Simulation summary

Ni6AsP2 (space group P-6)
functional: PBE
remark: doubtful: it includes the strain energy of another functional's geometry
ΔE_mix vs. P-62m Ni2P and P-62m Ni2As: -15.75 meV/atom